formula & space group & expt. & method & energy of formation [eV/atom] \\
\hline
PaDyN$_{2}$ & R-3m & - & r2SCAN & -1.86 \\
Ti2V3Ga3 & I4/m & - & r2SCAN & -0.38 \\
cubic perovskite NbBaO$_{3}$ & - & - & HSE06 & -2.90 \\
MgMoTeO$_{6}$ (magnesium tellurite molybdate) & P2$_{1}$2$_{1}$2 & - & r2SCAN+rVV10 & -2.05 \\
Tl3AsSe3 & R3m & - & r2SCAN+rVV10 & -0.37 \\
YZn2Al & Fm-3m & - & r2SCAN & -0.32 \\
YNbO$_{4}$ (yttrium orthoniobate) & P2/c & - & r2SCAN & -3.46 \\
VNb$_{2}$N$_{3}$ & P-6m2 & - & r2SCAN & -1.28 \\
KN$_{3}$ (potassium azide) & Pa-3 & KN3 (I4/mcm): formation enthalpy = -0.33 kcal/mol & r2SCAN+rVV10 & -0.20 \\
KAg2PS4 & I-42m & - & r2SCAN & -0.60 \\
Lu2IrAu & P4/mmm & - & r2SCAN+rVV10 & -0.96 \\
In$_{2}$ScAgBr$_{6}$ & Fm-3m & - & r2SCAN & -1.13 \\